Calculations on monoclinic NaCs2AsO4 (space group P21/m) with r²SCAN shifted to the HSE06 gap yield a refractive index along the b axis at 589 nm of 1.68, an index of refraction at 25° to the a-axis for a wavelength of 589 nm of 1.69 and a refractive index (589 nm, 23° from c) of 1.70.